Crystal  Symmetry  System  Functional  Remark  Substitution energy [eV]
triclinic BaNi3Ga2  P-1, triclinic  Ba-site Sr, 1 out of 4  rev-vdW-DF2  doubtful: it includes the strain energy of another functional's geometry  -0.03